Computed values

With r²SCAN, we obtain for diffusion of the pair of substitutional Nb and a vacancy on Al sites along the Σ5 (310)[001] symmetric tilt grain boundary in CsCl-type IrAl (remark: not checked against measurements) a diffusion barrier along [001] of 2.86 eV, a diffusion barrier along [1-30] of 5.31 eV, a lowest-direction migration energy relative to bulk of -1.03 eV and a migration barrier in the easiest direction minus the bulk's, plus the segregation energy of -2.54 eV.
Calculations on the ligand transfer O* + CCl4 → O-CCl3* + Cl*, which hands Cl to a top Ni atom (originally bonded to 5 O) on clean NiO(100) (1.38 nm² slab cell) with r2SCAN+rVV10 (remark: not checked against measurements; other bonds change too) yield a reaction energy relative to the separated reactants of -1.83 eV.
Calculations on Eu-doped, O-deficient tetragonal Hf0.5Zr0.5O2 (P42/nmc) with Eu on 18.8% of cation sites and compensating vacancies on 4.69% of O sites (fully relaxed, single Hf13Zr13Eu6O61 SQS) with HSE06 on r2SCAN+rVV10 geometries (remark: the same calculation in r2SCAN+rVV10 missed its lab check; the polar phase is strongly distorted; a more distorted form of the stress-free polar phase is lower; the tetragonal cell is distorted, and is tetragonal only on average; nearer to cubic than to tetragonal) yield an energy relative to the polar o-phase (Pca2_1) of -79.6 meV per formula unit.
Calculations on a Mg substitutional on Cu complexed with the O vacancy (Mg(Cu)–V(O)) in cuprous oxide [No. 224] (charge -1, atom: O with 1 Mg at 1.90 Å and 3 Cu at 1.90 to 2.23 Å, part of the defect) with r²SCAN yield a ground-state partial charge on oxygen from Bader analysis of -1.26 e and a Δq_Bader(O) relative to the pristine bulk of -0.16 e.
Calculations on dissociation of adsorbed cyclo[C(CH3)(NCH3)N(CH3)SiH] into adsorbed cyclo[C(CH3)(NCH3)N(CH3)Si] and adsorbed H on the Ni/Si-terminated NiSi(010) slab (axis convention b < a < c) with harmonic transition-state theory on r2SCAN+rVV10//rev-vdW-DF2 (remark: the same calculation in rev-vdW-DF2 missed its lab check on barriers; only an estimate, as no saddle converged) yield a 200 °C forward rate constant, log10(k/s⁻¹) of 11.2, a 300 °C forward rate constant, log10(k/s⁻¹) of 11.4 and a 400 °C forward rate constant, log10(k/s⁻¹) of 11.5.
With ωB97M-V/SMD//B3LYP-D4, we obtain for the aqueous-phase reaction of Si(OH)F2-OH with water that breaks the Si–O bond (associative mechanism, in pure water, 3 extra water molecules treated explicitly) (remark: this method missed its lab check; the change with temperature is unreliable) a Δ‡G at 80 °C (greatest increase from the reactants or any preceding local minimum) of 39.4 kJ mol⁻¹, a log10 of the reaction rate per bond in 1/s from the Eyring equation for pure water at 80 °C of 7.0, a Δ‡G at 160 °C (greatest increase from the reactants or any preceding local minimum) of 54.3 kJ mol⁻¹ and a log10 of the reaction rate per bond in 1/s from the Eyring equation for pure water at 160 °C of 6.4.
Calculations on w-Zn0.67Mg0.33O with 2.08% Se on the anion sublattice (zero stress, single Zn32Mg16O47Se SQS, homogeneous polarization switching via the nonpolar h-BN-like phase) with GGA-PBEsol (remark: not checked against measurements) yield a polarisation switching barrier of 75.0 meV per formula unit, an energy of the polarization-reversed state with respect to the starting state, for a fixed dopant arrangement of 8.2 meV per formula unit and a spontaneous polarization Ps (half the switched charge along c) of 80.7 μC cm⁻².
With r2SCAN+rVV10, we obtain for the etch step (*O)2SiF2 + H2O(g) → (*O)SiF2(OH) + *OH (H2O breaking the Si-O back bond; once the site has reacted with 1 HF) on amorphous SiO2 with 4.1 F per nm² (at the Si that starts bonded to F at 1.56, F at 1.57, O at 1.60 and O at 1.60 Å, whose 1.60 Å bond breaks, 1.45 nm² cell) (remark: one patch of a glass that a learned potential made; one site of one small amorphous model; the surface is metastable, as it has a lower form) a Si-O distance at the transition state (a bond that the reaction forms) of 1.74 Å, a O-H distance at the transition state (a bond that the reaction forms) of 1.26 Å, an oxygen–hydrogen separation in the transition state for the bond that breaks of 1.16 Å, a silicon–oxygen separation in the transition state for the bond that breaks of 2.01 Å and a lower limit for the imaginary reaction-coordinate frequency of the activated complex of 843 cm⁻¹.
With r2SCAN+rVV10 on rescaled rev-vdW-DF2 geometries, we obtain for Al/Rh-terminated RhAl(110) with one Al atom 2.2 Å below the surface replaced by H (H sitting off-center within the vacancy, E_f of the vacancy included) (remark: the same calculation in rev-vdW-DF2 missed its lab check on pure metals) a substitutional formation energy of H on the Al site relative to ½ H2(g) and bulk Al of 2.97 eV and a segregation energy relative to the equivalent site 4.3 Å below the surface (negative if this site is favored) of -0.02 eV.
Calculations on an O atom (bonded to 3 In at 2.00 to 2.22 Å) in amorphous In-Ga-O with In:Ga = 3:1 (defect-free quenched configuration #5) with HSE06 on r2SCAN geometries (remark: such values missed their lab check; a learned potential made the glass) yield a ¹⁷O quadrupolar coupling constant C_Q of 5.30 MHz.
Calculations on the loss of one H atom from adsorbed AlH(CH3)2Cl to the Al/Ru-terminated RuAl(110) surface, leaving Al(CH3)2Cl* and H* with harmonic transition-state theory on optB88-vdW//rev-vdW-DF2 (remark: the same calculation in rev-vdW-DF2 missed its lab check on barriers; the saddle is mainly another motion than the bond's breaking; further bonds break past the saddle) yield a 200 °C forward rate constant, log10(k/s⁻¹) of 12.6, a 300 °C forward rate constant, log10(k/s⁻¹) of 12.6, a 400 °C forward rate constant, log10(k/s⁻¹) of 12.7 and a log10 of the backward rate constant in site⁻¹ s⁻¹ at 300 °C and unit coverages of 7.8.
Calculations on an O atom (neighbours Ga at 1.85 Å (which has 4 O), Ga at 1.88 Å (3 O), Ga at 1.90 Å (5 O); 5.4 Å from the defect) at an O vacancy holding one H (charge 0; as H on metal; the missing O was bonded to 3 Ga; nearest metals Ga at 2.0 Å, Ga at 2.1 Å, Ga at 2.1 Å, Ga at 3.0 Å and Ga at 3.2 Å) in amorphous Ga2O3 with HSE06 on r2SCAN geometries (remark: not checked against measurements; a learned potential made the glass; this form is never the stable one in HSE06) yield an isotropic component of the ¹⁷O hyperfine tensor of -44.7 MHz, a ¹⁷O hyperfine tensor eigenvalue closest to zero of -34.3 MHz, an intermediate-magnitude principal component of the oxygen-17 hyperfine interaction of -34.6 MHz and a ¹⁷O hyperfine principal value (largest in magnitude) of -65.3 MHz.
With harmonic transition-state theory on RPBE//rev-vdW-DF2, we obtain for the decomposition of surface-bound H2O2 to surface-bound OOH and H on Ir(111) with 2.9 coadsorbed CH2CHCH2 per nm² (slab cell with a surface area of 1.03 nm²) (remark: any barrier to entering the layer is left out) a log10 of the reactive sticking coefficient at 300 °C, neglecting site blocking by the layer of -11.9.
With ωB97M-V/C-PCM//B3LYP-D4, we obtain for Si-Cl acid hydrolysis of Si(SiH3)3-Cl with H3O⁺ (halogen-etched Si cluster model, aqueous) (with 4 extra explicit water molecules and 1 M etchant, via an associative route) (remark: this method missed its lab check; the change with temperature is unreliable; probably too high, as the hydronium must stay beside the bond) a log10 of the pseudo-first-order Eyring rate constant per bond in s⁻¹ at 80 °C and 1 mol/L etchant of 1.0 and a log10 of the pseudo-first-order Eyring rate constant per bond in s⁻¹ at 160 °C and 1 mol/L etchant of 1.3.
With rev-vdW-DF2, we obtain for adsorbed H2 on tetragonal MoSi2(112) (Si termination, 8.1 Cl/nm² preadsorbed) (slab cell with a surface area of 1.24 nm²) (remark: this method missed its lab check on clean surfaces; the surface itself rearranges; the layer rearranges into a lower form than its reference; may include a further rebuilding of the surface) an adsorption energy ΔE_ads (exothermic negative) of -0.07 eV and an adsorption energy relative to that on the clean surface (positive = destabilized) of 0.00 eV.
With GGA-PBEsol, we obtain for adsorbed atomic Br on the (111) surface of copper [No. 225] (non-reconstructed (332) vicinal, 11.7 Å terraces separated by close-packed type-B steps with triangular microfacets, Br at the step in 2-fold coordination with edge Cu, Br–Br spacing 7.6 Å along the step) (remark: converged only to about 0.04 eV) a ΔΦ relative to the clean surface of 0.35 eV.